DFT results

Formula, Method, Remark, Closest Ir separation at the diffusion saddle point (lowest-barrier hop) [Å], "Δz from the clean surface's topmost atom, at the saddle point of the hop with the lowest activation energy [Å]", Atoms-in-molecules (AIM) charge at the saddle point of the minimum-barrier hop [e], Adatom spin moment magnitude (Hirshfeld) at the lowest-barrier hopping saddle point [Bohr magnetons]
a single Mg adatom on Ir(100), r2SCAN+rVV10, -, 2.54, 2.12, 1.37, 0.00
lone tungsten adatom on a pseudomorphic Ir monolayer film on Cu(111), r2SCAN+rVV10, the added element's arrangement is assumed, 2.35, 1.88, 0.96, 0.00